First-principles data

When ScZrP2 in I41/amd is calculated with r2SCAN, the formation enthalpy is -1.65 eV per atom.

When PbAs$_2$Te$_4$ in R$\bar{3}$m, #166 is calculated with MS-B86bl (remark: doubtful: it includes the strain energy of another functional's geometry), the formation enthalpy is -0.08 eV per atom.

We ran HSE06 on IrRhAl$_4$ in C2/m, #12 and found that its formation enthalpy is -0.94 eV per atom.

We ran WC on Ag$_2$ZnSnS$_3$Te in Cm, #8 and found that its formation enthalpy is -0.31 eV per atom.

We ran rSCAN on ScV$_2$N$_2$ in Immm, #71 (remark: doubtful: it includes the strain energy of another functional's geometry) and found that its formation enthalpy is -1.43 eV per atom.

When K2NiF4-type Rb$_2$MnF$_4$ is calculated with HSE06, the formation enthalpy is -2.89 eV per atom.

When ZrTe3 in P21/m is calculated with r2SCAN+D3(BJ), the formation enthalpy is -0.84 eV per atom.

When 3R beta-CuCNS is calculated with r2SCAN, the formation enthalpy is 0.08 eV per atom.

When BaPt$_2$P$_4$ in Immm, #71 is calculated with HSE06, the formation enthalpy is -0.82 eV per atom.

When BiSbS2O2 in Cmcm is calculated with WC (remark: doubtful: it includes the strain energy of another functional's geometry), the formation enthalpy is -0.80 eV per atom.

We ran LDA on SrCaO$_2$ in Pnma, #62 (remark: doubtful: it includes the strain energy of another functional's geometry) and found that its formation enthalpy is -3.14 eV per atom.

We ran optB88-vdW on AgInGa4Te4Se4 in P-42m and found that its formation enthalpy is -0.37 eV per atom.

When CaMgFe$_4$O$_6$ in C2/m, #12 is calculated with LDA (remark: doubtful: it includes the strain energy of another functional's geometry), the formation enthalpy is -1.73 eV per atom.

When PbSnS$_2$ in Amm2, #38 is calculated with SCAN+rVV10, the formation enthalpy is -0.55 eV per atom.

When AuCuSb$_2$Se$_4$ in I$\bar{4}$, #82 is calculated with PBEsol, the formation enthalpy is 0.05 eV per atom.

When NaZrPO$_5$ in C2/c, #15 is calculated with SevenNet-l3i5 (machine-learned potential), the formation enthalpy is -2.68 eV per atom.